{"compound": "Sc2TaCo5B2", "space_group": "P4/mbm", "method": "DFT (r2SCAN)", "density of states at the Fermi energy including spin-orbit interaction [per eV per atom]": 0.31, "atomisation energy per atom including spin-orbit effects [eV atom⁻¹]": 5.53}
{"compound": "InZnFe₆N₂", "space_group": "R3̄m", "method": "DFT (r2SCAN)", "perceptual lightness L*": 72, "CIE a*": -2, "yellowness (b*)": 1, "CIELAB chroma C*": 2}
{"compound": "C₂H₃ClCuN", "space_group": "Pnma", "method": "r²SCAN+rVV10 shifted to the HSE06 gap", "refractive index extrapolated to infinite wavelength": 1.80, "clamped-ion dielectric permittivity ε(∞)": 3.23, "n(589 nm)": 1.84, "long-wavelength birefringence": 0.324, "birefringence at 589 nm": 0.365, "Abbe coefficient": 27}
{"compound": "C₈H₂₂N₈NiO₁₀", "space_group": "P1̄", "method": "r²SCAN+rVV10", "net spin moment [Bohr magnetons per atom]": 0.04}
{"compound": "AuNiSe₂", "space_group": "R3̄m", "method": "DFT (r2SCAN)", "reflectance at 450 nm [%]": 31, "reflectance at 550 nm [%]": 40, "reflectance at 633 nm [%]": 35, "reflectance at 650 nm [%]": 33}
{"compound": "Ca3Ni2In2", "space_group": "Pbcm", "method": "DFT (r2SCAN)", "Ni 3d PDOS per atom integrated over occupied states": 9.0, "occupied Ni 3d band centre relative to E_F [eV]": -1.35, "In 5s PDOS per atom integrated over occupied states": 1.5, "occupied In 5s band centre relative to E_F [eV]": -5.58, "In 5p PDOS per atom integrated over occupied states": 3.1, "occupied In 5p band centre relative to E_F [eV]": -1.73}
{"compound": "NbK₂F₆", "space_group": "P4₂/mnm", "method": "DFT (r2SCAN)", "density of states effective mass for electrons [mₑ]": 27, "CB effective density of states at 300 K [cm⁻³]": 3.6e+21, "E(next same-spin CB) − E(lowest CB) [eV]": 0.00, "energy separation to the opposite-spin conduction band minimum [eV]": 0.51, "hole DOS effective mass [mₑ]": 31, "VB effective density of states at 300 K [cm⁻³]": 4.3e+21}
{"compound": "FeAsO4", "space_group": "P6422", "method": "r²SCAN+U", "V_zz at the O nucleus [×10²¹ V/m²]": 13.8, "EFG asymmetry (O)": 0.08, "O quadrupolar coupling magnitude [MHz]": 8.54, "highest nuclear quadrupole resonance frequency of oxygen [MHz]": 2.56}